First-principles data

Within PET-OMat-S (machine-learned potential), InMgNiRh (110) in F-43m (d_slab = 6.6 Å) is found to have a surface energy per unit area of 1.20 J/m2.

Re substituting for Ga (3-fold site) in FeGa3 in P42/mnm (1 in 24) was studied in DFT (r2SCAN) (remark: doubtful), where its ΔE_sub equals 2.49 eV.

Within DFT (r2SCAN), NiPd5Si3 in Amm2 is found to have a density of electronic states g(E) within roughly 0.4 eV on either side of the Fermi level of 0.236 states/eV per atom.

MoTa5 (10-10) in P-3m1 (d_slab = 4.0 Å) was studied in DFT-LDA (remark: doubtful: it includes the strain energy of another functional's geometry), where its surface energy per unit area equals 3.38 J/m2.